LAK on r²SCAN+rVV10 geometries run on 2H-WS2 (P63/mmc) with V on 2% of the W sites (3.7×10²⁰ cm⁻³), bulk layered crystal, periodic array of neutral dopants, at the undoped r2SCAN+rVV10 lattice, no spin-orbit coupling (remark: not checked against measurements) finished: distance of the Fermi level below the top of the valence band when as many holes are added to the undoped host's rigid bands = 0.277 eV, g(E_F) of the undoped host in the rigid-band model at equal hole concentration = 2.1e+21 per eV per cm³
HSE06 on r²SCAN geometries run on SiGe (F-43m) with Ga replacing 3.7% of the Ge atoms (8.7×10²⁰ cm⁻³), ordered alloy, periodic array of neutral dopants, at the undoped r2SCAN lattice, no spin-orbit coupling (remark: not checked against measurements) finished: distance of E_F below the VB edge = 0.333 eV, E_C − E_F = 1.335 eV
LAK on r²SCAN+rVV10 geometries run on 2H-WSe2 (P63/mmc) with As on 6.25% of the Se sites (2.0×10²¹ cm⁻³), bulk layered crystal, periodic array of neutral dopants, at the undoped r2SCAN+rVV10 lattice, no spin-orbit coupling (remark: not checked against measurements; the sampled k-points may miss some valleys) finished: E_V − E_F (undoped host with the same number of holes in jellium) = 0.478 eV
r²SCAN run on heavily doped Ge (Fd-3m) with Al substituting for 1.85% of the host atoms (8.1×10²⁰ cm⁻³), periodic array of neutral dopants, at the undoped r2SCAN lattice, no spin-orbit coupling, conduction band edge taken at L (remark: not checked against measurements) finished: E_V − E_F (undoped host with the same number of holes in jellium) = 0.363 eV